r²SCAN run on NbWTe3Se, sheet (remark: doubtful: it includes the strain energy of another functional's geometry) finished: energy of mixing from NbWSe4 and NbWTe4 as such sheets = 22.97 meV/atom